DFT results

r2SCAN ΔSCF on r2SCAN+rVV10 geometries gives a surface Al atom (bonded to H and 3 O; 0.6 Å above the adsorbate-free surface's top heavy atom) beside the adsorbed product of the step H2 → H* + H* (H2 dissociates at a bond to H) on bare α-Al2O3(0001) (coverage 0.73 per nm²) (remark: its calibration, in a metal, may not carry over; the product may have lower forms) a core-level Al 2p3/2 binding energy (from the vacuum level of the adsorbate-free surface, calibrated to one measured line) of 78.07 eV.